DFT results

Formula & System & Functional & Remark & Result \\
\hline
ZnF2 (110) & ligand transfer F* + NbCl5 → Cl* + NbFCl4, which hands Cl to a top Zn atom (originally bonded to 5 F), 1.65 nm² cell & r2SCAN+rVV10 & not checked against measurements; the product has a lower form & reaction energy (from the separated reactants to the separated products) 0.03 eV; desorption energy of the gaseous product 1.85 eV \\
N2H4* dissociation to NH2NH* + H* on CH2CHCHCH2/Ru(0001) with 2.0 CH2CHCHCH2 species/nm² & 1.02 nm² cell & r2SCAN+rVV10//rev-vdW-DF2 & not checked against measurements & reaction energy (each species adsorbed separately) -0.89 eV \\
Si(100)-(2×1) surface with every surface dimer terminated by one F per atom & etch step (*Si)2SiF2 + Br(g) → (*Si)SiBrF2 + *Si• (Br• breaking the Si-Si back bond; once the site has reacted with 1 F2), 1.18 nm² cell & HSE06-D3(BJ)//r2SCAN+rVV10 & not checked against measurements; the path was followed in a higher electronic state; without the halogen atom's spin-orbit coupling & reaction energy (from the separated reactants to the product) -1.41 eV \\
surface step HCl_ads → Cl_ads + H_ads on CoSi2(111) (Si-terminated) with 5.4 N per nm² preadsorbed & 1.12 nm² cell & rev-vdW-DF2 & not checked against measurements; the surface itself rearranges; the layer rearranges into a lower form than its reference; an adsorbed state may be short-lived; only a state on top of the layer, and a chemisorbed one may have been missed; may include a further rebuilding of the surface; the layer is metastable & reaction energy (each species adsorbed separately) -1.04 eV \\